Task: estimate the DFT (r2SCAN) result for ruthenium (Ru) [Fm$\bar{3}$m, cubic] (pulled along [111] under a steady isostatic pressure of 4 GPa, otherwise free to deform, stress and strain zeroed after pressurization) (remark: past the first instability in r2SCAN).
Answer: shortest Ru-Ru distance (among the unstrained crystal's neighbours, at the highest stress) 2.59 Å and longest Ru-Ru distance (among the unstrained crystal's neighbours, at the highest stress) 3.01 Å